Q: What does r2SCAN give for Zr2Ta2Rh (space group I4/mmm)?
A: The total DOS at the Fermi energy calculated with SOC is 0.99 per eV per atom and the cohesive energy with SOC is 6.62 eV/atom.

Q: What does r2SCAN give for TlPdSm (space group P-62m)?
A: The total DOS at the Fermi energy calculated with SOC is 0.70 per eV per atom.

Q: What does r2SCAN give for BiRh (space group Pnma)?
A: The total DOS at the Fermi energy calculated with SOC is 0.47 per eV per atom.

Q: What does r2SCAN give for Pd3Bi2P (space group Cmcm)?
A: The total DOS at the Fermi energy calculated with SOC is 0.48 per eV per atom.

Q: What does r2SCAN give for Sn4VTi (space group I4/mcm)?
A: The total DOS at the Fermi energy calculated with SOC is 0.43 per eV per atom.

Q: What does r2SCAN give for Sn4Pt4Ba3 (space group I-43m)?
A: The total DOS at the Fermi energy calculated with SOC is 0.67 per eV per atom.

Q: What does r2SCAN give for Ir4HfLa2Ge3 (space group P-4m2)?
A: The total DOS at the Fermi energy calculated with SOC is 0.41 per eV per atom.

Task: estimate the r2SCAN result for Zn4Cu4Pt (space group I4/mmm).
Answer: total DOS at the Fermi energy calculated with SOC 0.32 per eV per atom and cohesive energy with SOC 3.14 eV/atom